Within DFT-PBE, TaSF2 (space group P4/mmm) is found to have a density of electronic states g(E) within roughly 0.2 eV on either side of the Fermi level of 0.451 states/eV per atom and an average Fermi velocity of 5.123 10⁵ m/s.